DFT results

MoGeSi [I4mm], (110) surface, 9.2 Å film by DFT-PBEsol → surface energy per unit area 2.17 J m⁻²
(11$\bar{2}$0) Ca2 Cl1 N1 surface [P$\bar{3}$m1], 3.6 Å film by PET-MAD-S 1.6+D3(BJ) (machine-learned potential) → surface energy per unit area 0.85 J m⁻²
(010) cotunnite-type CaH$_2$ surface [Pnma], 7.1 Å film by PBEsol+D3(BJ) (remark: doubtful: it includes the strain energy of another functional's geometry) → surface energy per unit area 1.02 J m⁻²
Pt2AgCu4Al3 [Cm], (010) surface, 8.4 Å film by DFT-PBEsol (remark: doubtful: it includes the strain energy of another functional's geometry) → surface energy per unit area 1.62 J m⁻²